{"formula": "rhombohedral KHF2", "sg": "R-3m", "xc": "DFT-PBEsol", "calculated bandgap energy [eV]": 6.72}
{"formula": "hexagonal CoPtCu6", "sg": "P-6m2", "case": "in the CoPtNi6 lattice", "xc": "DFT-PBEsol", "calculated bandgap energy [eV]": 0.00}